{"compound": "diamond (carbon)", "system": "silver substitutional, charge +2, spin 1/2, about C3v symmetry, nucleus: C with 4 C at 1.49 to 1.56 Å and 1 Ag at 2.53 Å, 1.49 Å from the atom with the most spin, mean of 3 alike", "method": "HSE06", "¹³C isotropic hyperfine parameter a_iso [MHz]": -20.6, "b(¹³C) (where A∥ = a + 2b) [MHz]": 1.67, "integrated spin magnetization in the atom's Voronoi volume [electrons]": 0.003, "integrated s spin density inside the atomic PAW sphere [electrons]": -0.003, "integrated p spin density inside the atomic PAW sphere [electrons]": -0.008}
{"compound": "zinc-blende silicon carbide", "system": "carbon-boron pair (C_Si–B_Si), 3C polytype, charge 0, spin 1/2, about Cs symmetry, nucleus: C with 1 C at 1.68 Å and 3 Si at 1.92 to 1.93 Å, 2.55 Å from the atom with the most spin", "method": "r²SCAN on HSE06 geometries", "remark": "in a test radical the isotropic part was over 25% off the all-electron value", "¹³C isotropic hyperfine parameter a_iso [MHz]": 49.3, "b(¹³C) (where A∥ = a + 2b) [MHz]": 5.68}